First-principles data

Q: What does rev-vdW-DF2 give for Mo(cyclo[CCHCHCHCHCH]) adsorbed on Mo/Si-terminated tetragonal MoSi2(110)?
A: The minimum bond length from adsorbed-species molybdenum to surface silicon is 2.40 angstrom, the shortest adsorbate-surface Mo-Mo bond length is 2.62 angstrom, the minimum bond length from adsorbed-species carbon to surface molybdenum is 2.21 angstrom, the longest Mo–C bond in the adsorbed species is 2.40 angstrom and the longest C–C bond in the adsorbed species is 1.45 angstrom.